Calculated properties

Q: What does HSE06 on r²SCAN geometries give for an O atom (bonded to 1 In, 1 Ga and 1 Zn at 1.89 to 2.10 Å) in amorphous InGaZnO4 with a low mass density of 5.53 g cm⁻³ (defect-free, melt-quenched sample 2) (remark: such values missed their lab check; a learned potential made the glass; the sign means little, as η is near 1)?
A: The quadrupole coupling C_Q of ¹⁷O is 3.93 MHz.